DFT results

| formula | measured | method | remark | result |
|---|---|---|---|---|
| SnO2(100) covered by TmAu(100), fit 3 | - | r2SCAN+rVV10 with HSE06 band edges | this method failed a lab check: a barrier's change between two metals on one substrate; 4f levels left out | E_c − E_F at the interface -0.872 eV; E_F − E_v at the interface 3.72 eV |
| TiSe2/single-layer WSe2 | - | r2SCAN+rVV10 with HSE06 band edges | this method failed a lab check: a barrier's change between two contacts, against spectra | E_c − E_F at the interface 1.78 eV; E_F − E_v at the interface -0.0335 eV |
| AlN(10-10) covered by PtTe(0001) | - | r2SCAN+rVV10 with HSE06 band edges | this method failed a lab check: a barrier's change between two metals on one substrate | E_c − E_F at the interface 3.63 eV; E_F − E_v at the interface 2.01 eV |
| KF(100) covered by Tm(10-10) | - | r2SCAN+rVV10 with HSE06 band edges | this method failed a lab check: a barrier's change between two metals on one substrate; 4f levels left out | E_c − E_F at the interface 0.292 eV; E_F − E_v at the interface 8.11 eV |
| monolayer GeS on TiS2 | - | r2SCAN+rVV10 with HSE06 band edges | this method failed a lab check: a barrier's change between two contacts, against spectra | E_c − E_F at the interface 2.15 eV; E_F − E_v at the interface 0.249 eV |
| Pb(111)/single-layer PdSe2 | - | r2SCAN+rVV10 with HSE06 band edges | this method failed a lab check: a barrier's change between two contacts, against spectra | E_c − E_F at the interface 0.681 eV; E_F − E_v at the interface 1.56 eV |
| AlN(0001)A covered by NdMg2(111) | - | r2SCAN+rVV10 with HSE06 band edges | this method failed a lab check: a barrier's change between two metals on one substrate; 4f levels left out | E_c − E_F at the interface 3.07 eV; E_F − E_v at the interface 2.58 eV |
| Pmmn Ag3Sn(100) on I41/amd GdVO4(110) | - | r2SCAN+rVV10 with HSE06 band edges | this method failed a lab check: a barrier's change between two metals on one substrate; 4f levels left out | E_c − E_F at the interface 0.447 eV; E_F − E_v at the interface 4.01 eV |
| BaF2(111) covered by Mo(110), fit 2 | - | r2SCAN+rVV10 with HSE06 band edges | this method failed a lab check: a barrier's change between two metals on one substrate | E_c − E_F at the interface 2.18 eV; E_F − E_v at the interface 6.66 eV |
| monolayer GeSe on RuO2(110) | - | r2SCAN+rVV10 with HSE06 band edges | the sheet didn't stay whole; this method failed a lab check: a barrier's change between two contacts, against spectra | E_c − E_F at the interface 1.11 eV; E_F − E_v at the interface 0.761 eV |
| BaZrO3(100) covered by PaIr3(100) | - | r2SCAN+rVV10 with HSE06 band edges | this method failed a lab check: a barrier's change between two metals on one substrate | E_c − E_F at the interface 1.70 eV; E_F − E_v at the interface 2.98 eV |
| film of Ir(111) on CaWO4(001) | - | r2SCAN+rVV10 with HSE06 band edges | - | E_c − E_F at the interface 1.66 eV |
| hexagonal GaN(0001)A covered by Ni(111) | Ni on GaN: Schottky barrier for electrons 0.81 eV (film, Ga-face, Mg-compensated n-type, 15 um drift layer, forward I-V), Schottky barrier for holes 2.4 eV (p-type, chemically cleaned, air-exposed, I-V) | r2SCAN+rVV10 with HSE06 band edges | this method failed a lab check: a barrier's change between two metals on one substrate | E_c − E_F at the interface 1.53 eV; E_F − E_v at the interface 1.67 eV |
| CaSi on Ge(110) | - | r2SCAN with HSE06 band edges | - | E_c − E_F at the interface 0.578 eV; E_F − E_v at the interface 0.0750 eV |
| BaSi6/Si(100) stack | - | r2SCAN with HSE06 band edges | - | E_c − E_F at the interface 0.581 eV; E_F − E_v at the interface 0.538 eV |
| Im-3m W(110) on Fm-3m HfO2(111) | - | r2SCAN+rVV10 with HSE06 band edges | this method failed a lab check: a barrier's change between two metals on one substrate | E_c − E_F at the interface 1.48 eV; E_F − E_v at the interface 3.95 eV |
| Eu/CdSe(10-10) stack | - | r2SCAN with HSE06 band edges | this method failed a lab check: a barrier's change between two contacts on one III–V crystal; this method failed a lab check: a barrier's change between two nitrides or other such compounds on Si or Ge | E_c − E_F at the interface -0.724 eV; E_F − E_v at the interface 2.14 eV |
| CaO(100) covered by Sb(01-15) | - | r2SCAN+rVV10 with HSE06 band edges | this method failed a lab check: a barrier's change between two metals on one substrate | E_c − E_F at the interface 3.74 eV; E_F − E_v at the interface 1.57 eV |
| P-6m2 MoC(10-10) on Ia-3 In2O3(110) | - | r2SCAN+rVV10 with HSE06 band edges | this method failed a lab check: a barrier's change between two metals on one substrate | E_c − E_F at the interface -0.292 eV; E_F − E_v at the interface 2.90 eV |
| P63/mcm Sc5Si3(10-10) on C2/m HgCdO2(11-1) | - | r2SCAN+rVV10 with HSE06 band edges | this method failed a lab check: a barrier's change between two metals on one substrate | E_c − E_F at the interface -0.170 eV; E_F − E_v at the interface 2.02 eV |
| Pm-3m MgAg(110) on Fm-3m CaO(100), fit 2 | - | r2SCAN+rVV10 with HSE06 band edges | this method failed a lab check: a barrier's change between two metals on one substrate | E_c − E_F at the interface 1.95 eV; E_F − E_v at the interface 3.37 eV |
| Mg2Ta2O7 in contact with 4H-SiC | - | r2SCAN with hybrid band edges | a learned potential made the glass; this method failed a lab check: barrier for electrons | conduction band offset (barrier for electrons) 0.612 eV |
| AlGaN2(010) [wurtzite (10-10)] covered by MoB(001) | - | r2SCAN+rVV10 with HSE06 band edges | this method failed a lab check: a barrier's change between two metals on one substrate | E_c − E_F at the interface 2.06 eV; E_F − E_v at the interface 2.33 eV |
| AuIn2(111)/single-layer SnS2 | - | r2SCAN+rVV10 with HSE06 band edges | this method failed a lab check: a barrier's change between two contacts, against spectra | E_c − E_F at the interface 0.206 eV; E_F − E_v at the interface 2.26 eV |